First-principles data

bare (110)-oriented molybdenum surface, surface Mo atom (bonded to 10 Mo, and to Zn of the adsorbate; level with the adsorbate-free surface's top heavy atom; one of 4 alike) beside the adsorbed product of the step ZnEt* → Zn* + Et* (earlier: ZnEt2 dissociates at its bond to Et), 0.89 nm⁻² coverage
functional: r2SCAN+rVV10
remark: the product may have lower forms
shortest Mo–Mo bond length: 2.64 Å
maximum bond distance r_max(Mo–Mo): 3.26 Å
molybdenum–zinc bond distance to the adsorbate: 2.57 Å